Computed values

Q: What does WC give for Ag4O3 (space group #141)?
A: The average DOS within approximately ±0.4 eV of the Fermi level is 0.427 states/eV per atom.

Q: What does r2SCAN+SOC give for MgPtZn (space group #38)?
A: The enthalpy of formation is -0.59 eV atom⁻¹.

Q: What does DFT-r2SCAN give for Na2La2Se3S (space group Cm)?
A: The volume is 27.8 Å3/atom.

Task: estimate the DFT-r2SCAN result for TiNbAu (space group #129).
Answer: a-axis length 3.339 Å, unit-cell edge length c 9.275 Å, ρ_calc 10.85 g/cm³, avg. NN distance rNN 2.762 Å, minimum first-shell coordination distance d_min of Nb 2.798 Å and largest Nb–ligand distance in the first coordination shell 3.339 Å

Task: estimate the DFT-HSE06 result for SrNiSO6 (space group #149).
Answer: calculated VBM–CBM gap 3.17 eV

Task: estimate the mBEEF result for BeCdO2 (space group I-42d) (at 6 GPa).
Answer: volume 10.1 Å3/atom

Task: estimate the OFR2 result for Mg3CdTe4 (space group P-43m) (-1% uniaxial strain along [111]).
Answer: volume 33.0 Å3/atom

Task: estimate the PET-OMat-S (machine-learned potential) result for Ti2IrRh (space group Fm-3m).
Answer: volume 15.1 Å3/atom

Q: What does PET-OMat-S (machine-learned potential) give for Mo4CuPt3 (space group #38)?
A: The G_Hill is 111.6 GPa, the Hill-averaged Young's modulus is 290.8 GPa, the ν (Hill average) is 0.303, the polycrystalline longitudinal sound velocity is 5.262 km s⁻¹, the polycrystalline transverse sound velocity is 2.797 km s⁻¹ and the Debye temperature (elastic) is 377.1 K.

Task: estimate the DFT-PBEsol result for Cs2K2ZnP2 (space group #166) (ε_biax = +1.5% in the (11-20) plane).
Answer: lowest Γ-point phonon frequency excluding acoustic modes (imaginary reported as negative) 40.36 cm^-1

Q: What does DFT-r2SCAN give for ZnZr (space group #164) (at the lattice parameters of MgZr)?
A: The ab-plane ρ × λ is 15.01 10⁻¹⁶ Ω m² and the ρ0λ along c is 27.76 10⁻¹⁶ Ω m².

Task: estimate the SevenNet-0 (machine-learned potential) result for SrSnS3 (space group #167).
Answer: enthalpy of formation -0.98 eV atom⁻¹

Task: estimate the DFT-PBEsol result for ordered In0.75Al0.25P0.75Sb0.25 (space group #8) (remark: without LO-TO splitting).
Answer: top zone-centre optical mode 397 cm^-1

Q: What does MGGAC give for GdVO4 (space group #125) (-3% uniaxial deformation along [110])?
A: The magnetization M is 1.17 Bohr magnetons per atom.

Q: What does vdW-DF3-opt1 give for NiAs-type NbS (+3% (10-10) biaxial strain, out-of-plane dimension fixed)?
A: The lowest Γ-point phonon frequency excluding acoustic modes (imaginary reported as negative) is 121.5 cm^-1.

Task: estimate the TM result for RuSi2 (space group #140).
Answer: enthalpy of formation -0.42 eV atom⁻¹
In the lab, RuSi2 (phase not stated) shows a formation enthalpy of -16 kcal/mol (298 K).